{"compound": "hexagonal WTiS2Te2", "space_group": "P-6m2", "method": "DFT (PBEsol)", "density of states within about 0.2 eV of the Fermi level [states/eV per atom]": 0.605, "largest spin moment on one atom [μB]": 0.000}
{"compound": "trigonal NbVN2", "space_group": "P3m1", "method": "r2SCAN meta-GGA", "density of states within about 0.2 eV of the Fermi level [states/eV per atom]": 0.476, "mean Fermi velocity [10⁵ m/s]": 2.783}
{"compound": "tetragonal NiCuIn4", "space_group": "I422", "system": "fixed AgCuIn4 cell", "method": "WC", "remark": "doubtful: the k-mesh, or the interpolation on it, may be too coarse", "density of states within about 0.2 eV of the Fermi level [states/eV per atom]": 0.510}
{"compound": "tetragonal GeTi2SnS6", "space_group": "P4/mmm", "method": "r2SCAN meta-GGA", "density of states within about 0.2 eV of the Fermi level [states/eV per atom]": 0.251}
{"compound": "TiMoCo4", "space_group": "F-43m", "method": "DFT (PBE)", "density of states within about 0.2 eV of the Fermi level [states/eV per atom]": 1.711}
{"compound": "tetragonal iron selenide (FeSe)", "space_group": "P4/nmm", "method": "r2SCAN+rVV10", "remark": "not the ground state; doubtful", "density of states within about 0.2 eV of the Fermi level [states/eV per atom]": 0.692, "mean Fermi velocity [10⁵ m/s]": 2.566}
{"compound": "tetragonal SrPbNb2O6", "space_group": "P4/mmm", "method": "SCAN", "density of states within about 0.2 eV of the Fermi level [states/eV per atom]": 0.334}
{"compound": "hexagonal Li7Mg", "space_group": "P-6m2", "system": "+1.6% (0001) biaxial strain", "method": "DFT (PBEsol)", "density of states within about 0.2 eV of the Fermi level [states/eV per atom]": 0.494}
{"compound": "monoclinic PtNi3GeSi3", "space_group": "Pm", "system": "uniaxial strain ∥ [100]: +3%", "method": "DFT (PBE)", "density of states within about 0.2 eV of the Fermi level [states/eV per atom]": 0.293}
{"compound": "rhombohedral InGaNAs", "space_group": "R3m", "system": "under 4 GPa", "method": "DFT-LDA", "density of states within about 0.2 eV of the Fermi level [states/eV per atom]": 0.106}
{"compound": "rhombohedral Ni3ISn2N", "space_group": "R3m", "system": "uniaxial strain ∥ [1-100]: -0.5%", "method": "vdW-DF-cx", "density of states within about 0.2 eV of the Fermi level [states/eV per atom]": 0.467}
{"compound": "trigonal HfTiVN3", "space_group": "P3m1", "system": "under 8 GPa", "method": "DFT (PBEsol)", "density of states within about 0.2 eV of the Fermi level [states/eV per atom]": 0.474}
{"compound": "Heusler TiFe2Sn", "space_group": "Fm-3m", "system": "under biaxial strain of -1.5% in the (001) plane, other dimensions fixed", "method": "DFT (PBEsol)", "remark": "doubtful", "density of states within about 0.2 eV of the Fermi level [states/eV per atom]": 0.129}
{"compound": "cubic RbTl2Bi", "space_group": "Fm-3m", "system": "+1.6% (001) biaxial strain", "method": "DFT (PBE)", "density of states within about 0.2 eV of the Fermi level [states/eV per atom]": 0.180, "mean Fermi velocity [10⁵ m/s]": 5.542, "energy relative to the unstrained cell [meV/atom]": 1.109, "mean in-plane stress, positive in tension [GPa]": 0.352}
{"compound": "L12 MnNi3", "space_group": "Pm-3m", "method": "DFT (PBE)", "density of states within about 0.2 eV of the Fermi level [states/eV per atom]": 0.985, "mean Fermi velocity [10⁵ m/s]": 2.451, "spin polarisation near the Fermi level [%]": 7.86, "largest spin moment on one atom [μB]": 3.020, "measured": "ordered moment = 3.18 μB (Cu3Au type, ordered, for Mn, 298 K, neutron diffraction)"}
{"compound": "hexagonal La2Mn2N3Cl3", "space_group": "P-6m2", "system": "fixed In2Mn2N3Cl3 cell", "method": "RPBE", "density of states within about 0.2 eV of the Fermi level [states/eV per atom]": 0.195, "spin polarisation near the Fermi level [%]": 63.92, "largest spin moment on one atom [μB]": 3.963}